Compound & Symmetry & Case & Theory & Remark & Result & measured \\
\hline
Mo₂BeB & Amm2 & - & r2SCAN meta-GGA & - & theoretical band gap 0.00 eV & - \\
NaCu2Al3 & P6/mmm & - & r2SCAN meta-GGA & - & net moment 0.00 μB per atom & - \\
Hf₃ZnC₂ & P6₃/mmc & - & r2SCAN meta-GGA & - & volume 15.1 Å³ per atom & - \\
MgGa₂GeN₄(110) surface & I4̄2m & - & r2SCAN meta-GGA & from the mean of two faces 0.9 eV apart & semilocal ionisation energy 6.02 eV; semilocal electron affinity 3.43 eV & - \\
Ti7V(CO3)16 & P-1 & (1-10) surface & r2SCAN meta-GGA & may be polar & surface energy 0.64 J/m² & - \\
MgSc₂Se₄ spinel & - & - & r2SCAN+rVV10 & - & volume 24.7 Å³ per atom & - \\
Ba₁₇HgCr₁₂S₃₆(110) surface & P1 & - & r2SCAN meta-GGA & - & surface energy 0.59 J/m² & - \\
La2W2O9 & P-1 & - & HSE06 hybrid DFT & - & theoretical least direct gap 4.51 eV; theoretical band gap with spin-orbit coupling 4.49 eV & - \\
Ca₆Pt₅(100) surface & C2/m & - & r2SCAN meta-GGA & - & work function 2.73 eV & - \\
Ga & Cmce & - & r2SCAN meta-GGA & - & bulk modulus 64 GPa & bulk modulus = 56.9 GPa (α) \\
TmMn₂O₅ & Pbam & - & r2SCAN+U & - & bulk modulus 181 GPa & - \\
Rh₃Te₈ & R3̄ & - & r2SCAN meta-GGA & - & shear modulus 47 GPa; Young's modulus 113 GPa & - \\
Nb₃Ge & P4₂/n & - & r2SCAN meta-GGA & - & net moment 0.00 μB per atom & - \\
BiBe₂₆Se₂₇ & F4̄3m & - & r2SCAN meta-GGA & - & net moment 0.00 μB per atom & - \\
VFe₁₄Ge(001) surface & Cmmm & - & RPBE & - & adsorption energy of O by RPBE -0.861 eV & - \\
La5AsS4 & C2/m & - & r2SCAN+rVV10 & - & volume 26.1 Å³ per atom & - \\